Simulation summary

## cubic ordered Mn3In0.5Ga0.5C (space group Fm-3m, No. 225), under uniaxial strain of +2% in the [001] direction
r2SCAN meta-GGA results
density: 6.768 g/cm³
average nearest-neighbor distance: 2.181 Å
shortest center-to-vertex distance in the C coordination polyhedron: 2.005 Å
distance from C to its farthest first-shell neighbor: 2.053 Å
average transverse strain: -0.362 %

## tetragonal BaCd2PtSi (barium cadmium platinum silicide) (space group I4mm, No. 107)
r2SCAN meta-GGA results
density: 8.185 g/cm³
average nearest-neighbor distance: 2.736 Å
cell length a: 4.622 Å
unit-cell parameter c: 11.12 Å
average nearest-neighbor distance at the 4-coordinate Cd site: 2.818 Å

## hexagonal Li5Se (lithium selenide) (space group P-62m, No. 189)
r2SCAN meta-GGA results
density: 1.805 g/cm³
average nearest-neighbor distance: 2.737 Å
cell length a: 5.264 Å
unit-cell parameter c: 4.357 Å
average nearest-neighbor distance at the 12-coordinate Li site: 2.938 Å

## monoclinic ordered Pt5In0.5Ga0.5 (space group C2/m, No. 12)
r2SCAN meta-GGA results
density: 19.07 g/cm³
average nearest-neighbor distance: 2.744 Å
cell length a: 7.990 Å
cell length b: 7.918 Å
unit-cell parameter c: 6.205 Å
conventional unit-cell parameter β: 108.7 deg

## cubic VCo3Te4 (vanadium cobalt telluride) (space group P-43m, No. 215)
r2SCAN meta-GGA results
density: 6.918 g/cm³
average nearest-neighbor distance: 2.486 Å
cell length a: 5.616 Å
average nearest-neighbor distance at the 4-coordinate Te site: 2.497 Å

## orthorhombic ordered Mg0.2Cd0.4Hg0.4Te (space group Imm2, No. 44)
r2SCAN meta-GGA results
density: 6.102 g/cm³
average nearest-neighbor distance: 2.828 Å
cell length a: 4.642 Å
cell length b: 4.643 Å
unit-cell parameter c: 32.53 Å
average nearest-neighbor distance at the 4-coordinate Te site: 2.835 Å

## tetragonal Cs2CoCl5F (space group I4mm, No. 107)
r2SCAN meta-GGA results
density: 3.344 g/cm³
average nearest-neighbor distance: 2.438 Å
cell length a: 7.129 Å
unit-cell parameter c: 10.18 Å
average distance from F to the nearest atom: 1.789 Å
average distance from Cl to the nearest atom: 2.241 Å

## orthorhombic Mg3Se2Te (space group Imm2, No. 44)
r2SCAN meta-GGA results
density: 3.469 g/cm³
average nearest-neighbor distance: 2.610 Å
cell length a: 4.332 Å
cell length b: 12.99 Å
unit-cell parameter c: 6.097 Å
average nearest-neighbor distance at the 4-coordinate Mg site: 2.652 Å

## orthorhombic intermetallic W2Nb (space group Cmmm, No. 65)
r2SCAN meta-GGA results
density: 15.46 g/cm³
average nearest-neighbor distance: 2.760 Å
cell length a: 4.536 Å
cell length b: 13.61 Å
unit-cell parameter c: 3.204 Å
average nearest-neighbor distance at the 8-coordinate Nb site: 2.784 Å

## rhombohedral BaMgTe2 (barium magnesium telluride) (space group R-3m, No. 166)
r2SCAN meta-GGA results
density: 5.031 g/cm³
average nearest-neighbor distance: 3.168 Å
cell length a: 4.582 Å
unit-cell parameter c: 22.70 Å
average nearest-neighbor distance at the 6-coordinate Mg site: 3.072 Å

## monoclinic intermetallic Nb6V (space group C2/m, No. 12)
r2SCAN meta-GGA results
density: 8.302 g/cm³
average nearest-neighbor distance: 2.786 Å
cell length a: 10.29 Å
cell length b: 3.263 Å
unit-cell parameter c: 7.331 Å
conventional unit-cell parameter β: 98.74 deg

## tetragonal BaGe3Si (space group I4mm, No. 107)
r2SCAN meta-GGA results
remark: doubtful: two programs disagree under PBEsol
density: 5.336 g/cm³
average nearest-neighbor distance: 2.767 Å